Simulation summary

formula  space group  functional  mass-specific heat of formation −ΔHf/m from the RPA [kJ/g]
Zn5TeSe4  I-4m2  derived from the RPA on formation and cohesion (on r2SCAN's orbitals)  1.040
CaAsP₂  P1̄  derived from the RPA on formation and cohesion (on r2SCAN's orbitals)  1.421
ScBC  Cmcm  derived from the RPA on formation and cohesion (on r2SCAN's orbitals)  2.566
V₅Se₂S₆  C2/m  derived from the RPA on formation and cohesion (on r2SCAN's orbitals)  2.100
TaVC  P3m1  derived from the RPA on formation and cohesion (on r2SCAN's orbitals)  0.660